DFT results

* interstitial N at the coincidence interface of Al-terminated θ-CuAl2(001) with Ta-terminated WC-type TaN(0001), most stable site, one solute atom per 1.08 nm², matched at 3:15 surface cells, rotated by 15°, TaN strained by 0.1% and -3.7%: r2SCAN (remark: an idealized interface, with no sites tried inside the TaN) distance from the N solute to the nearest Al atom 1.86 Å, net atomic charge of the N solute (Bader) -2.54 e, Voronoi volume of the N solute 11.1 Å^3